First-principles data

| formula | system | method | remark | average effective coordination number of Ti | mean Ti–ligand bond length [angstrom] | average net Bader charge per Ti atom [e] | average bond vector change in regions remote from the dopants [angstrom] |
|---|---|---|---|---|---|---|---|
| a free-standing (001) film of 6 cation layers cut from monoclinic (P21/c) HfO2 | 2×1 cell, bare, doped with 1 Ti for Hf per 53 Å² cell, dopants in the second cation layer | r2SCAN+rVV10 | not checked against measurements | 5.0 | 1.942 | 2.33 | 0.01 |